Calculated properties

r²SCAN gives Cu₂SnBi (space group P3̄m1) (P3̄m1-ordered, unlike-pair fraction 25%) a density of electronic states g(E) within roughly 0.4 eV on either side of the Fermi level of 0.363 states/eV per atom.

r2SCAN+D3(BJ) gives Pt₄S₅Te₃ (space group Pm) ([100], [010] shear strain component = +4.5%) a density of electronic states g(E) within roughly 0.4 eV on either side of the Fermi level of 0.241 states/eV per atom, an E_strained − E_unstrained of 8.316 meV per atom and a shear component of the stress tensor of 2.816 GPa.

r²SCAN predicts that In₃Al₂GaN₅Sb (space group Cm) (remark: doubtful) has a density of electronic states g(E) within roughly 0.4 eV on either side of the Fermi level of 0.195 states/eV per atom.

r2SCAN+rVV10 gives HfSn3S7Te (space group P3m1) a density of electronic states g(E) within roughly 0.4 eV on either side of the Fermi level of 0.153 states/eV per atom.

LDA gives silver(II) hexafluoroantimonate (AgSb₂F₁₂) (space group P1̄) (+0.8% (001) biaxial strain) (remark: doubtful: the average over energy may be far from the value at the Fermi level itself, and can even change the other way) a density of electronic states g(E) within roughly 0.4 eV on either side of the Fermi level of 0.256 states/eV per atom.

r2SCAN+D3(BJ) predicts that Hf3VS8 (space group R-3m) has a density of electronic states g(E) within roughly 0.4 eV on either side of the Fermi level of 0.270 states/eV per atom, a spin polarisation near the Fermi level of 80.19 % and a highest spin moment of any atom of 1.158 μB.

rMS-RPBEl gives TaNbAu8Ag2 (space group P4/mmm) (+1.5% uniaxial strain along [001]) a density of electronic states g(E) within roughly 0.4 eV on either side of the Fermi level of 0.454 states/eV per atom.

HSE03 predicts that HfTa₃SiC₂ (space group Cmcm) has a density of electronic states g(E) within roughly 0.4 eV on either side of the Fermi level of 0.315 states/eV per atom.

GGA-PBEsol gives Pt₃Ni₄Ge₄ (space group P3m1) a density of electronic states g(E) within roughly 0.4 eV on either side of the Fermi level of 0.470 states/eV per atom.

r2SCAN+rVV10 predicts that Pd₂PtNi₉ (space group P4/mmm) has a density of electronic states g(E) within roughly 0.4 eV on either side of the Fermi level of 1.173 states/eV per atom, a spin polarisation near the Fermi level of -73.17 % and a highest spin moment of any atom of 0.841 μB.

GGA-PBEsol gives Pd₂₀AgAu₃ (space group I4/mmm) (uniaxial [110] strain of +0.8%) a density of electronic states g(E) within roughly 0.4 eV on either side of the Fermi level of 1.452 states/eV per atom, an E_strained − E_unstrained of 0.231 meV per atom and a σ (uniaxial, tension positive) of 0.607 GPa.

HSE06+D3(BJ) predicts that Sn₄Ta₄TeSe₃ (space group I4mm) has a density of electronic states g(E) within roughly 0.4 eV on either side of the Fermi level of 0.386 states/eV per atom.